the TiN/Al$_{0.67}$Sc$_{0.33}$N/TiN stack in short circuit ((0001)-oriented wurtzite film, Ti-terminated (111) electrodes) (thickness 8 cation planes, minority-cation zigzag chains, B1 TiN at the film's in-plane lattice, abrupt single-domain model, top electrode's interfacial metal atoms all swapped for Ta, P pointing down, away from the top interface) was studied in LDA on r²SCAN+rVV10 geometries (remark: not checked against measurements; the electrode is strained by up to 5.6%; an electrode reconstructed), where its top-interface electron barrier change from the unmodified interface equals -0.05 eV.
Within PBEsol on r²SCAN+rVV10 geometries, a shorted capacitor of wurtzite Al0.67Sc0.33N (0001) between Pt(111) electrodes (8 cation planes thick, ordered alloy with zigzag chains of the rarer cation, fcc Pt strained to fit the film, abrupt single-domain model, with Mo in place of the metal of the electrode's first plane at its top interface, polarized away from the top interface) (remark: not checked against measurements; an electrode reconstructed) is found to have a top-interface electron barrier change from the unmodified interface of -0.97 eV.
Within RPBE on r²SCAN+rVV10 geometries, a shorted capacitor of polar (Pca21) Hf0.5Zr0.5O2 (001) between Mo(110) electrodes (8 cation planes thick, ordered alloy, bcc Mo strained to fit the film, abrupt single-domain model, polarization counted from cubic fluorite, with Ti in place of the metal of the electrode's first plane at its top interface, polarized away from the top interface) (remark: not checked against measurements) is found to have a top-interface electron barrier change from the unmodified interface of -0.47 eV.